kyanite (Al₂SiO₅), uniaxially strained by -1.5% along [010]; r²SCAN; orientationally averaged effective hole mass (harmonic average) 2.248 m_0; energy relative to the unstrained structure 2.399 meV per atom; axial stress under uniaxial loading (tensile positive) -5.225 GPa
Li₂TlAsS₄ (No. 121), +1.5% (100) biaxial strain, out-of-plane dimension fixed; GGA-PBEsol (remark: doubtful); orientationally averaged effective hole mass (harmonic average) 0.731 m_0
Pb₂TiSnO₆ (No. 225); mBJ; orientationally averaged effective hole mass (harmonic average) 0.661 m_0
Ta₃NbO₁₀ (No. 8), external pressure of 8 GPa; r²SCAN (remark: doubtful: the cell's symmetry or starting geometry may have kept it from a lower structure); orientationally averaged effective hole mass (harmonic average) 2.579 m_0
KNbO3 (Amm2), at 10 GPa; vdW-DF2 (remark: doubtful); orientationally averaged effective hole mass (harmonic average) 1.500 m_0
FeNb₂S₆ (No. 8), uniaxially strained by +1.6% along [010]; HSE06+D3 (remark: doubtful); orientationally averaged effective hole mass (harmonic average) 2.056 m_0
Na2YLaTe4 (P2/m); r2SCAN-L; orientationally averaged effective hole mass (harmonic average) 0.477 m_0
KSnP (P63mc); r²SCAN; orientationally averaged effective hole mass (harmonic average) 0.452 m_0
Ga₅Al₃Se₅S₃ (No. 156), external pressure of 1.5 GPa; GLLB-SC; orientationally averaged effective hole mass (harmonic average) 0.537 m_0
Pb₂CdZnSe₄ (No. 6); BLYP; orientationally averaged effective hole mass (harmonic average) 0.640 m_0
B₄P₂AsSb (No. 156); r²SCAN (remark: doubtful: the gap is so narrow that the bands may be inverted); orientationally averaged effective hole mass (harmonic average) 0.307 m_0
Ba₃Y₄O₉ (No. 146), (101̄0)-plane biaxial strain: -1%; GGA-PBEsol; orientationally averaged effective hole mass (harmonic average) 1.095 m_0; energy relative to the unstrained structure 2.216 meV per atom; average of the two in-plane principal stresses (tension taken as positive) -1.978 GPa
C₃₂H₃₀O₈S₂ (No. 2), external pressure of 2 GPa; HSE06+D3(BJ) (remark: doubtful); orientationally averaged effective hole mass (harmonic average) 5.858 m_0
LaHfSbO₆ (No. 149); r²SCAN (remark: doubtful); orientationally averaged effective hole mass (harmonic average) 3.428 m_0
InAl₇As₇P (No. 8), +3% (100) biaxial strain, out-of-plane dimension fixed; r²SCAN; orientationally averaged effective hole mass (harmonic average) 0.261 m_0; energy relative to the unstrained structure 22.77 meV per atom; average of the two in-plane principal stresses (tension taken as positive) 4.932 GPa
HgCN2 (P21/c), at 2 GPa; optB88-vdW; orientationally averaged effective hole mass (harmonic average) 1.082 m_0